tetragonal ZnMg3Na4As4 [I-42m] was studied in DFT (LDA), where its Voigt–Reuss–Hill shear modulus equals 23.33 GPa, its Hill-averaged Young's modulus equals 58.52 GPa, its highest Γ-point phonon frequency of the simulation cell equals 343.9 cm^-1, its mixing energy relative to NaMgAs and NaZnAs in the P4/nmm structure equals -0.308 meV per atom, its Poisson's ratio (Hill) equals 0.254 and its aggregate compressional wave velocity VP equals 4.505 km s⁻¹.

tetragonal ordered PtGe0.5Si0.5 [P4mm] was studied in MACE-MPA-0 (machine-learned potential), where its Voigt–Reuss–Hill shear modulus equals 58.77 GPa, its Hill-averaged Young's modulus equals 158.9 GPa, its elastic stiffness constant C11 equals 232.0 GPa, its elastic stiffness constant C12 equals 147.5 GPa, its elastic stiffness constant C13 equals 125.4 GPa and its elastic stiffness constant C33 equals 368.3 GPa.